formula	symmetry	system	functional	remark	Fermi-contact hyperfine coupling a for silicon-29 [MHz]	²⁹Si anisotropic HFCC A_aniso (A∥ = A_iso + 2A_aniso) [MHz]
beta-Si3N4	P63/m	Sn on Si's site, charge -1, spin 1/2, about Cs symmetry, nucleus: Si with 4 N at 1.68 to 1.76 Å, 3.07 Å from the atom with the most spin, mean of 2 alike	DD-PBE0 on HSE06 geometries	this charge is never the stable one; the isotropic part lacks core polarization	7.33	-0.47